Computed values

ωB97X-D3(BJ) run on intermediate species in the gas-phase formation of Sc(SiBrF2)Br2 from ScBr3 and SiF2 via insertion, in the singlet state, with the new bonds and those yet to be cleaved finished: scandium–bromine distance for the bond that the reaction cleaves = 2.59 Å, MBO of the Sc–Br bond that breaks in the reaction = 0.62, Sc-Si internuclear distance for the bond formed in going from reactants to products = 2.94 Å, MBO(Sc–Si) for the bond formed during the reaction = 0.05, Si-Br internuclear distance for the bond formed in going from reactants to products = 2.55 Å, MBO(Si–Br) for the bond formed during the reaction = 0.64
ωB97X-D3(BJ) run on pre-reaction complex of the gas-phase protolysis Sc(OH)2Br + H2O → Sc(OH)3 + HBr, spin multiplicity 1 finished: scandium–bromine distance for the bond that the reaction cleaves = 2.52 Å, MBO of the Sc–Br bond that breaks in the reaction = 0.82, hydrogen–oxygen distance for the bond that the reaction cleaves = 0.97 Å, MBO of the H–O bond that breaks in the reaction = 0.94, Sc-O internuclear distance for the bond formed in going from reactants to products = 2.23 Å, MBO(Sc–O) for the bond formed during the reaction = 0.35